Calculated properties

clean wurtzite ZnO(10-10) surface, etch step SOCl2(g) → Cl (on 2 Zn) + SOCl (on 1 O and 1 Zn), with the surface's Zn-O formed, and Zn-O parted (SOCl2 breaking its S-Cl bond), cell area 1.34 nm²
functional: r²SCAN+rVV10
remark: not checked against measurements
E_ads of the reactant (negative if bound): -0.84 eV